Computed values

[r2SCAN] oxygen vacancy with incorporated hydrogen near the interface between amorphous Al₂O₃ and the amorphous InGa₃Zn₂O₈ beneath it, 2.0 Å into the a-Al₂O₃ from interface 1 (remark: one site in one model; the defect moves or rebonds away from this site; an unsure charge correction; a lower structure may be missing; the passivant doesn't stay bonded at the defect; binding against interstitial H probably comes from the glass's unlike sites, not an attraction; includes a wider rearrangement of the stack; not checked against measurements): binding energy of H relative to interstitial H at 4.1 Å into the amorphous Al₂O₃, positive for bound, EF at the a-InGa₃Zn₂O₈ midgap = 0.39 eV